At the r²SCAN level, monoclinic Al2Se2S (space group Cc, no. 9) shows a volume per atom of 24.4 Å³ per atom.

At the r²SCAN level, cubic SnV2O7 (space group Pa-3, no. 205) shows a ρ_calc of 3.27 g/cc, an energy relative to competing phases of -2 meV/atom and an E_coh of 5.54 eV atom⁻¹.

According to r2SCAN+DMFT at 600 K with J = 1 eV, paramagnetic, hexagonal Ba3CrN3 (space group P6_3/m, no. 176) (j: 1.0, double counting: following, bands: r2scan, kelvin: 600) has a computed paramagnetic-phase band gap from dynamical mean-field theory of 0.0 eV, a DMFT mass enhancement of 1.02, a γ_DMFT per f.u. of 3.6 mJ/(mol K²), a max. long-lived local moment mz (DMFT, PM phase) of 0.00 μ_B and a largest DMFT instantaneous on-site magnetic moment (z component) of 1.679 μ_B.

At the r²SCAN level, hexagonal Ti3Al (trititanium aluminide) (space group P6_3/mmc, no. 194) shows an ω_log (r2SCAN) of 22.8 meV and an electron–phonon coupling constant times mean square phonon energy in r2SCAN of 144 meV².

At the r²SCAN level, monoclinic V3WMo (space group C2/m, no. 12) shows an E_form of -0.09 eV atom⁻¹.

At the r2SCAN+rVV10 level, the (11-20) surface of In2TeS2 (space group R3m) shows an ionization potential of 6.11 eV.

According to r²SCAN, chalcopyrite zinc silicon nitride has a volume per atom of 10.2 Å³ per atom.

According to r2SCAN+U, MnNbF6 (space group Fm-3m) has a net magnetization of 0.00 μB per atom.